First-principles data

(2-1-13)-oriented rhombohedral Cl6KNaSn2 surface (R3)
functional: r2SCAN+rVV10
surface formation energy: 0.21 J/m^2